* clean tungsten (110) surface, reaction Hf(NO3)4 → HfN4O12* (with its ring open) at a full inhibitor layer of (dimethylamino)trimethylsilane (bound by SiMe3(NMe2) → SiC5H14N* + ½ H2; 2.0 per nm²), less one molecule per cell,, 1.48 nm² supercell: rev-vdW-DF2//r2SCAN+rVV10 (remark: not checked against measurements; other bonds change too) reaction energy (from the separated reactants to the adsorbed products) -19.23 eV